Calculated properties

Al5 Mo1 in R$\bar{3}$c, no. 167, Al vacancy defect complexed with an interstitial C atom, vacancy on the 18e Al site, in a hole beside the vacant site / GGA-PBEsol (remark: not checked against measurements) / ΔE$_{f}$ relative to the most stable C site (Al-rich limit set by E$_{f}$ = 0 for a native defect) 1.22 eV / ΔE$_{f}$ relative to the most stable C site (Mo-rich limit set by E$_{f}$ = 0 for a native defect) 0.50 eV / E$_{f}$ − E$_{f}$,min for C sites at mid-range chemical potentials 0.76 eV
palladium monosilicide in Pnma, no. 62, interstitial C atom / r²SCAN (remark: not checked against measurements; a lower pair with a displaced host atom isn't counted) / ΔE$_{f}$ relative to the most stable C site (Pd-rich limit set by E$_{f}$ = 0 for a native defect) 0.18 eV